Crystal, Theory, Height of Hf above the clean surface's top atoms [Å], Displacement of Hf from the lattice site [Å], Distance from Hf to the nearest Rh [Å], Bader charge of Hf [e], Largest displacement of a host atom [Å]
Hf in place of one Rh atom 1.8 Å below the Rh(100) surface, rev-vdW-DF2, -1.74, 0.09, 2.65, 1.58, 0.08